{"compound": "Cr₂In", "space_group": "I4/mmm", "system": "+5.4% [100]/[001] shear strain", "method": "DFT (PBEsol)", "calculated electronic band gap [eV]": 0.0}
{"compound": "Zr₂N₂O", "space_group": "I4/mmm", "system": "at 1.5 GPa", "method": "GW (G₀W₀@PBEsol)", "calculated minimum direct energy gap [eV]": 2.995}
{"compound": "Re₃Ga", "space_group": "Cmcm", "method": "r2SCAN meta-GGA", "electronic density of states near the Fermi level (within about 0.2 eV) [states/eV per atom]": 0.528}
{"compound": "GeBi2S4", "system": "sheet", "method": "DFT (PBE)", "calculated electronic band gap [eV]": 0.0}
{"compound": "Fe₃GaN", "space_group": "Pm3̄m", "method": "PET-OMat-S (machine-learned potential)", "average volume per atom [Å3/atom]": 10}
{"compound": "SnWO₅", "space_group": "Pmn2₁", "method": "DFT (PBE)", "electron effective mass m* [mₑ]": 0.74}
{"compound": "K₂ZrWS₆", "space_group": "P4/mmm", "method": "DFT (PBEsol)", "theoretical density [g/cc]": 3.969, "average distance from each atom to its closest neighbor [angstrom]": 2.591, "a-axis lattice constant [angstrom]": 4.855, "lattice parameter c [angstrom]": 9.686, "mean distance between the S site and its first-shell neighbors [angstrom]": 2.404}
{"compound": "Hf2MoN3", "space_group": "P-3m1", "method": "PET-MAD-S 1.6 (machine-learned potential)", "bulk elastic modulus [GPa]": 243}
{"compound": "AuIn₃", "space_group": "Pm3̄n", "method": "r2SCAN meta-GGA", "remark": "doubtful", "electronic density of states near the Fermi level (within about 0.2 eV) [states/eV per atom]": 0.426}
{"compound": "TiMo₂NbO₈", "space_group": "C2/m", "method": "DFT (PBE)", "remark": "not the ground state", "theoretical density [g/cc]": 5.593, "average distance from each atom to its closest neighbor [angstrom]": 2.008, "a-axis lattice constant [angstrom]": 9.670, "b-axis length [angstrom]": 5.852, "lattice parameter c [angstrom]": 4.835, "conventional unit-cell parameter β [deg]": 91.01}
{"compound": "Nb₃MoS₈", "space_group": "P6̄m2", "method": "PBE+D3(BJ)", "total magnetic moment per atom [Bohr magnetons per atom]": 0.0}
{"compound": "Mg2SiGeO6", "space_group": "R3", "system": "+0.5% biaxial strain in the (0001) plane", "method": "DFT-LDA", "total energy per atom referenced to zero strain [meV atom⁻¹]": 0.619, "mean biaxial stress (tension positive) [GPa]": 2.575}